Calculated properties

[PBEsol ΔSCF on r2SCAN+rVV10 geometries] fluorinated monoclinic HfO2(001), with 7.6 bridging F per nm², F atom (bonded to Hf of the surface) of reacted hexafluorobutadiene (split into C4F5 (on Hf and O) and F (on Hf)), coverage 0.95 per nm² (remark: its lab check passed, but had no case like this; one of several forms of this termination; the surface is metastable, as it has a lower form; other products may be lower): F 1s core ionization energy (relative to the vacuum level of the surface with no adsorbate, calibrated using one experimental peak) = 689.79 eV
[HSE06 ΔSCF on r2SCAN+rVV10 geometries] clean (110) face of TiO2 in the rutile structure, F atom (in F4Mo; bonded to Mo; F-Mo 1.91 Å) of reacted MoF6 (split into F4MoO (with O from the slab, on O and Ti) and 2 × F (on Ti)), coverage 0.87 per nm² (remark: its lab check passed, but had no case like this; other products may be lower): F 1s core ionization energy (relative to the vacuum level of the surface with no adsorbate, calibrated using one experimental peak) = 688.94 eV